Calculated properties

compound & system & functional & remark & isotropic ¹¹⁵In hyperfine coupling [MHz] & principal ¹¹⁵In hyperfine value (smallest in size) [MHz] & principal ¹¹⁵In hyperfine value (middle in size) [MHz] & principal ¹¹⁵In hyperfine value (largest in size) [MHz] \\
\hline
amorphous InGaZnO4 of low density (5.53 g/cm³) & In atom (neighbours O at 2.08, 2.12, 2.13, 2.15 and 2.25 Å; nearest metal Zn at 2.95 Å; 6.61 Å from the defect) at an O vacancy holding one H (charge 0; as H on metal; the missing O was bonded to 1 In, 1 Ga and 1 Zn; nearest metals Zn at 1.8 Å, In at 2.4 Å, Ga at 2.8 Å, In at 3.2 Å and Zn at 3.4 Å) & LAK on r2SCAN geometries & not checked against measurements; a learned potential made the glass; it may ionize in a larger cell; the isotropic part lacks core polarization; this form is never the stable one in HSE06 & 47.2 & 47.0 & 47.1 & 47.5 \\